r2SCAN+rVV10 run on Cl7 Tl4 Y1 (C2/m) finished: enthalpy of formation = -1.68 eV per atom
r²SCAN run on Al2 Pt1 Rh1 (P4/mmm) finished: enthalpy of formation = -1.07 eV per atom
r²SCAN run on B2 Ir5 Ti2 Zn1 (P4/mbm) finished: enthalpy of formation = -0.72 eV per atom
r2SCAN+rVV10 run on H1 K1 S4 (P-1) finished: enthalpy of formation = -0.38 eV per atom
r²SCAN run on La1 Sr8 (I4/mmm) finished: enthalpy of formation = 0.05 eV per atom
r²SCAN run on La4GaAl (C2/m) finished: enthalpy of formation = -0.36 eV per atom
r²SCAN run on Ba2 Ga1 Ir2 Sn3 (Cm) finished: enthalpy of formation = -0.60 eV per atom
r²SCAN run on Cu13 P2 (P-1) finished: enthalpy of formation = 0.02 eV per atom
r²SCAN run on Am1 H3 O3 (P63/m) finished: enthalpy of formation = -1.85 eV per atom; vs experimental value: formation enthalpy = -1366.8 kJ/mol (hexagonal, powder, 298.15 K, recalculated with revised Am metal dissolution enthalpy, solution calorimetry)
r²SCAN run on Ir2 Mg3 Si3 (Pnma) finished: enthalpy of formation = -0.54 eV per atom
r²SCAN run on CaPd5B2 (Immm) finished: enthalpy of formation = -0.40 eV per atom
r2SCAN+rVV10 run on Bi1 Cl8 K5 (I-4) finished: enthalpy of formation = -2.00 eV per atom